Computed values

r²SCAN run on InGaZnO4 (amorphous, quench rate = 3 K/ps), O atom (bonded to 2 In, 1 Ga and 1 Zn; to 1 In, 1 Ga and 1 Zn without the defect; 2.85 Å from the defect) at interstitial H (charge -1; as H on metal; nearest metals Zn at 1.6 Å, Zn at 1.8 Å, Ga at 3.0 Å, Zn at 3.4 Å and Zn at 3.4 Å) (remark: such values missed their lab check; a learned potential made the glass; usually not the lowest form at this charge; includes a lasting rearrangement of the glass) finished: C_Q (e²qQ/h) of ¹⁷O = 2.38 MHz, EFG asymmetry parameter η = 0.26